Calculated properties

r2SCAN+rVV10 run on amorphous phase of LaAlO3, reaction La-O + H2 → La-H + H-O of one molecule with one La-O bond, at one 2.64 Å bond picked as typical, with the attacked La bonded to 7 O, and the leaving O to 2 Al and 1 La at angles of 92° and 113° to the bond, in the product (remark: a learned potential made the glass; other bonds change too; the attacked bond doesn't fully break) finished: La(attacked)–O(leaving) distance = 3.02 Å, r(La_attacked–H_mol) for the molecule's attacking atom = 2.41 Å, d(H_attacking–H_transferred) = 3.90 Å, distance between the leaving O and the transferred H = 0.98 Å
r2SCAN+rVV10 run on amorphous phase of La2O3, reaction La-O + H2O → La-OH + H-O of one molecule with one La-O bond, at one 2.35 Å bond picked as typical, with the attacked La bonded to 6 O, and the leaving O to 4 La at angles of 92°, 100° and 159° to the bond, in the product (remark: a learned potential made the glass; other bonds change too; the molecule splits at another bond first; the attacked bond doesn't fully break) finished: La(attacked)–O(leaving) distance = 2.57 Å, internuclear distance r between the attacked lanthanum and the oxygen of the attacking molecule = 2.55 Å, r(O_mol···H_transferred) = 3.60 Å, distance between the leaving O and the transferred H = 0.99 Å